HSE06 on r2SCAN+rVV10 geometries gives a free-standing (110) film of 6 cation layers cut from tetragonal (P42/nmc) ZrO2 (indexed on a 3.6 × 3.6 × 5.2 Å cell, with 2 NH3 taken up on each face per 26 Å² cell) (remark: not checked against measurements; the bare film is only metastable; it may have no barrier to the lower form; sensitive to the arrangement of H; only metastable) an ionisation energy minus that of the adsorbate-free film (taken from the bulk valence band edge, mean of both sides) of -2.68 eV. RPBE gives O_i at the (110) twin boundary in MnP-type NiSi (one solute atom per 0.68 nm²) (remark: not checked against measurements) a segregation energy from its most stable form, which pushes one Ni off its site into an interstice, in bulk NiSi (negative if bound) (most stable site) of -0.64 eV. transition-state theory with Eckart tunneling on PW6B95-D3(BJ)//ωB97X-D3(BJ) gives the gas-phase protolysis Ru(MeCp)2 + CH3OH → Ru(CH3O)(MeCp) + MeCpH (MeCpH: 1-methylcyclopentadiene) (remark: the same calculation in ωB97M-V missed its lab check on rates) a log10 of the bimolecular rate constant in cm³/(molecule·s) at 100 °C (high-pressure limit) of -43.1, a log10 of the bimolecular rate constant in cm³/(molecule·s) at 200 °C (high-pressure limit) of -36.6, a log10 of the bimolecular rate constant in cm³/(molecule·s) at 300 °C (high-pressure limit) of -32.6 and a log10 of the bimolecular rate constant in cm³/(molecule·s) at 400 °C (high-pressure limit) of -29.8. r2SCAN+rVV10 predicts that Ir(100) slab, initially bare, with I surface coverage of 13.6 atoms per square nanometre (1.18 nm² cell) (remark: a rebuilt layer, which a real surface needn't reach; from a provisional projection) has an average I–Ir ICOHP of added I bonded to 1 Ir of -2.54 eV and an average I–Ir ICOBI of added I atoms coordinated to 1 Ir of 0.51. HSE06 on r2SCAN+rVV10 geometries predicts that wurtzite AlN with 16.7% Ca and 16.7% Zr on the cation sublattice ((0001) film at -1% biaxial strain, one quasi-random Al32Ca8Zr8N48 cell, lowest unconstrained path found for polarization reversal in 48 formula units) (remark: not checked against measurements) has a transition-state energy for polarization switching, relative to the initial polar state of 21.1 meV per formula unit. r2SCAN predicts that Ni₃Si [Pm3̄m] (L12 structure, in tension along [100], other stresses relaxed) (remark: run without spin, though a magnetic state lies lower at the highest stress; past the first instability in r2SCAN) has a lateral strain in the [010] direction at 35% elongation of -5.6 %. CCSD(T) with measured sublimation enthalpies predicts that the reaction Mo(CH2CHCH2)Cp(CO)2(g) + 23/3 O3(g) → Mo(s) + 10 CO2(g) + 5 H2O(g) has a heat of reaction at 298 K (ΔH) of -63.57 eV. r2SCAN+rVV10 gives adsorption system of NO on hydroxylated In₂O₃(111) (bixbyite), 3.4 bridging OH nm^-2 (coverage 0.56 per nm², intact) a closest bonding distance of adsorbate N to surface In of 2.61 Å and a largest Δr(N–O) upon adsorption of 0.004 Å. r2SCAN predicts that an O atom (bonded to 2 In and 1 Ga; to 3 In and 1 Ga without the defect; 2.95 Å from the defect) at interstitial H (charge +1; as a hydroxyl; nearest metals Ga at 2.4 Å, Ga at 2.5 Å, In at 2.7 Å, Ga at 2.9 Å and Ga at 3.0 Å) in amorphous InGaZnO_x (In/Ga/Zn molar ratio 2/3/1) (remark: not checked against measurements; a learned potential made the glass; without the cell's charged background, about 0.2 eV higher per unit of positive charge; with the core hole its sign may differ) has an O 1s BE shift (initial state only) vs. mean O BE of the defect-free film of 0.06 eV and an initial-state contribution to the O 1s binding energy shift, referenced to the same atom with no defect present of 0.12 eV. r2SCAN with half a core hole predicts that an O atom (neighbours Ga at 1.88 Å (which has 5 O), Ga at 1.98 Å (6 O), In at 2.18 Å (5 O), In at 2.50 Å (4 O); 2.75 Å from the defect) at an O vacancy (charge 0; the missing O was bonded to 4 In; nearest metals In at 1.6 Å, In at 2.2 Å, In at 2.2 Å, In at 2.6 Å and In at 3.6 Å) in In-Ga-O in the amorphous phase (In:Ga at. ratio 2:1) (1 eV broadening, energy scale calibrated to ZnO's measured peak) (remark: such values missed their lab check; a learned potential made the glass) has an O K-edge onset energy (σ = 0.25 Mb) of 531.42 eV, a center of gravity of the O K-edge absorption from 528 to 548 eV of 538.99 eV, an O K-edge XANES peak energy (peak 1 of 2) of 535.0 eV and an energy position of oxygen K-edge XANES peak 2 of 2 of 541.2 eV. PBEsol predicts that the band of the W-F stretch of F bonded to W (mixed with the bend of OH bonded to two Zn; the lower in wavenumber of 2 such; 2 modes per cell) at the reacting site after the step O-H* + WF6 → O-WF5* + HF on a-InGaZnO₄ terminated by OH at an areal density of 6.9 nm⁻² (1.2 nm² cell) (remark: one small patch, and a learned potential made the glass; the product may have lower forms) has a mean bond length ⟨r⟩ of the stretching bonds of 1.905 Å. PBEsol ΔSCF on HSE06 geometries gives an O atom (bonded to 2 Ga at 1.96 to 2.09 Å, 1 Zn at 1.98 Å and 1 In at 2.08 Å; 2.5 Å from the defect's centre; 3.4 Å into the amorphous InGaZnO4 from the interface) at an O vacancy with 2 N in place of 2 O beside it (charge 0; 2.6 Å into the amorphous InGaZnO4 from the interface) in a stack of a-SiO₂ on a-InGaZnO₄ (model 2) (remark: atoms' shifts narrowly missed their lab check; one small model of the interface; includes a wider rearrangement of the stack; atoms move off their sites) an O 1s binding energy shift with respect to the same atom without the defect of 0.44 eV, an O 1s core-level shift in the initial-state approximation, with respect to the same atom in the absence of the defect of 0.61 eV and a final-state relaxation contribution to the O 1s BE shift vs. the same atom with no defect of -0.17 eV. r2SCAN with semicore states gives an O atom (bonded to 3 In and 1 Zn at 1.88 to 2.24 Å) in amorphous InGaZnO_x (In/Ga/Zn molar ratio 4/1/1) (defect-free, quenched sample 7) (remark: such values missed their lab check; a learned potential made the glass) a C_Q(¹⁷O) of -1.11 MHz. harmonic transition-state theory on rev-vdW-DF2 gives SiH₃CH₃* dissociation to CH₃* and SiH₃* on the Si-terminated TaSi₂(101̄2) surface at a precoverage of 6.5 I nm⁻² (1.53 nm² cell) (remark: this method missed its lab check on clean surfaces' barriers; the barrier may be far too high, as the path may not begin at the reactant's lowest pose; the surface itself rearranges; the search may have missed a lower arrangement of the layer; only an estimate, as no saddle converged) a common logarithm of the reaction probability per surface collision from the gas phase at 300 °C, layer blocking not included of -19.3. HSE06 predicts that Ir substituting for Ti (Ir_{Ti}) in Pb₂ZrTiO₆ [R3m] (with the pure elements as reservoirs) (remark: a hybrid suits this metal reservoir poorly; not checked against measurements) has a formation energy in the -1 charge state with the Fermi level at the valence band maximum of 9.65 eV and a formation energy in the -5 charge state with the Fermi level at the valence band maximum of 22.21 eV. PBEsol gives the band of the antisymmetric N-C stretch of CH3 bonded to N (mixed with the rock of CH3 bonded to N; the lower in wavenumber of 2 such; one mode per cell) at the reacting site after the step O-Mo(NMe2)3* → O-MoH(NMe2)2* + MeN=CH2 (earlier: Mo(NMe2)4 binds at O-H and loses NMe2 as HNMe2) on α-cristobalite SiO2(101) with 4.9 single silanols per nm² (1.6 nm² cell) (remark: the product may have lower forms) a mean bond length ⟨r⟩ of the stretching bonds of 1.457 Å. HSE06 ΔSCF on r2SCAN geometries gives an O atom (neighbours In at 2.07 Å (which has 5 O), In at 2.07 Å (6 O), In at 2.26 Å (6 O), In at 2.48 Å (6 O); 2.74 Å from the defect) at an O vacancy (charge +2; the missing O was bonded to 1 In and 2 Zn; nearest metals In at 2.2 Å, Zn at 2.3 Å, Zn at 2.5 Å, In at 3.2 Å and In at 3.7 Å) in In-Zn-O in the amorphous phase (In:Zn at. ratio 5:1) (remark: not checked against measurements; a learned potential made the glass; without the cell's charged background, about 0.2 eV higher per unit of positive charge) a ΔBE(O 1s) relative to the O mean in the defect-free film of 0.28 eV. ωB97X-D3(BJ) predicts that an intermediate formed when SiH₂Cl₂ oxidatively adds to IrCl₃ in the gas phase to afford IrH(SiHCl₂)Cl₃ (triplet, with both the old and the new bonds) has an entropy relative to the separated reactants at 298 K and 1 bar of -177.5 J/(mol K), a r_Ir–H (extra reactant–reactant bond) of 1.95 Å, a Mayer bond index of the additional Ir–H bond joining the two reactants of 0.23, a sum of Hirshfeld atomic charges Σq over the fragment from reactant 1 of -0.28 e and an excess of spin-up over spin-down electrons on the first reactant's atoms of 1.77. PBEsol on r2SCAN geometries gives Zr on Rh's site at the top of the slip by 1/6[11-2] on (111) in Rh [Fm3̄m] (remark: not checked against measurements) a segregation energy on the site near the fault that is lowest in r2SCAN but not in this method, negative if bound of -0.146 eV. r2SCAN gives interstitial W at the Frank partial of vacancy type in Si [Fd-3m] (Burgers vector 1/3⟨111⟩, line along ⟨110⟩, fault plane (111), core structure: 5/7 ring, with every atom fourfold, one defect per 15.4 Å of line) (remark: this method missed its lab check) a defect–dislocation binding energy at EF = EV + 0.15 eV, positive for attraction of 1.53 eV and a defect–dislocation binding energy at EF = EV + 0.54 eV, positive for attraction of 1.53 eV. B2GP-PLYP-D3(BJ)//ωB97X-D3(BJ) predicts that gaseous V(NtBu)I3 (name: (tert-butylimido)triiodovanadium) (remark: not checked against measurements; the double hybrid and the other functionals disagree; spin-contaminated; probably a little low, as the bonds to iodine come out too short) has a vertical first electron affinity of 1.36 eV and a first VDE of the corresponding monoanion of 1.65 eV. HISS gives an As vacancy near the interface of pseudomorphic In0.5Al0.5As on In0.5Ga0.5As(001) (3.7 Å into the In0.5Ga0.5As from interface 1, at a site bonded to 2 Ga + 2 In) (remark: one site in one model; one charge is only metastable; not converged with the cell's size; the same calculation in HSE06 missed its lab check) a trap energy ET − EV for the +1/-1 transition, with respect to the In₀.₅Ga₀.₅As valence band of 0.98 eV, a trap energy ET − EV for the 0/-1 transition, with respect to the In₀.₅Ga₀.₅As valence band of 0.97 eV and a trap energy ET − EV for the -1/-2 transition, with respect to the In₀.₅Ga₀.₅As valence band of 1.43 eV. LAK ΔSCF on r2SCAN geometries predicts that an In atom (with a share of the trapped electrons; neighbours O at 2.16, 2.17, 2.25, 2.30 and 2.39 Å; nearest metal In at 2.89 Å; 4.62 Å from the defect) at interstitial H (charge -1; as a hydroxyl; nearest metals Ga at 2.5 Å, In at 2.7 Å, In at 2.9 Å, In at 2.9 Å and In at 2.9 Å) in amorphous In-Ga-Zn oxide (In:Ga:Zn = 10:1:1) (remark: not checked against measurements; a learned potential made the glass; metals trap two of the electrons, and in HSE06 such forms are almost never as stable as charge +1; without the cell's charged background, about 0.2 eV higher per unit of positive charge) has a ΔBE(In 3d) relative to the In mean in the defect-free film of -0.16 eV. HSE06 predicts that the Fe-S pair (Fe_{Ga}–S_{O}) in β-Ga₂O₃ (charge +2, spin 5/2, on the O site with 3 Ga at a mean 1.91 Å and the Ga site with 6 O at a mean 2.00 Å, about C1 symmetry) has a total spin population on the Fe atoms of 4.26 electrons, a total spin population on the Ga atoms of 0.03 electrons, a total spin population on the O atoms of 0.66 electrons and a total spin population on the S atoms of 0.05 electrons.